Calculated properties

- quartz (SiO2) (P3_221, no. 154), (Va(O)–H(i)) defect complex, charge +1, atom: O with 3 Si at 1.77 to 1.82 Å, 1.8 Å from the defect: HSE06 ΔSCF on r²SCAN geometries (remark: such values missed their lab check) O 1s core-level binding energy shift from the defect-free crystal 3.05 eV